| Formula | Symmetry | Functional | DOS at E_F with SOC [per eV per atom] |
|---|---|---|---|
| Ca2MnIrO6 | C2/m | r2SCAN+U | 0.11 |
| Sn3PbPo4 | No. 65 | r2SCAN+rVV10 | 0.011 |
| Na2LaCeSn2 | P-6m2 | DFT-r2SCAN | 0.12 |
| Pt9Ni2Mn | No. 123 | DFT-r2SCAN | 0.97 |